Simulation summary

## oxygen vacancy near the a-Al2O3/β-Ga2O3(-201) interface, 3-coordinated site (all Al) in amorphous Al2O3, 4.4 Å away from interface 2
HSE06 results
remark: one site in one model; one charge is only metastable; this method missed its lab check
E(+1/0) − EV(β-Ga2O3): 4.59 eV
transition level below conduction band of β-Ga2O3 (+1/0): -0.40 eV
E(+1/0) − EV, with EV of amorphous Al2O3: 3.88 eV
Ec − E(+1/0), amorphous Al2O3: 1.56 eV